LDA (VWN) run on 3R-tantalum disulfide (R3m, No. 160) finished: electronic density of states near the Fermi level (within about 0.2 eV) = 0.744 states/eV per atom, ⟨v_F⟩ = 2.783 10⁵ m/s
r2SCAN+D3(BJ) run on Br2NbSSe (C2/m, No. 12), 2D sheet, 2L finished: electron affinity (EA) = 4.37 eV
DFT-PBEsol run on anatase titanium dioxide, substitutional vanadium impurity at the titanium site, 25% V doping, +0.75% biaxial strain in the (001) plane finished: a = 3.801 Å, c-axis length = 9.381 Å, mean dopant-site bond length (CN = 6) = 1.928 Å, relative change in mean atomic volume = -1.046 %
PBE+D3(BJ) run on monoclinic indium monoselenide, 2D sheet, 4L finished: average nearest-neighbour interatomic distance = 2.684 Å, vertical height h between the lowest and highest atoms = 16.66 Å, average interlayer distance d = 4.469 Å
DFT (LDA) run on C2TaTi (P4/mmm, No. 123) finished: electronic density of states near the Fermi level (within about 0.2 eV) = 0.305 states/eV per atom, ⟨v_F⟩ = 6.676 10⁵ m/s
DFT-PBE run on B2PSb (P3m1, No. 156), (11-20) face, 8.7 Å thick film finished: ionisation energy = 4.86 eV
DFT-PBE run on Sb4SeTe5 (P1, No. 1), neutral antimony vacancy defect (site 2 of 4), periodic cell with 30 atoms finished: average outward movement of the atoms coordinating the defect site = 0.086 Å, maximum displacement of a host atom from its unrelaxed position = 0.268 Å
DFT (LDA) run on lithium tetrachlorogallate (C2/m, No. 12), 2D sheet, 2L finished: computed minimum direct energy gap = 3.081 eV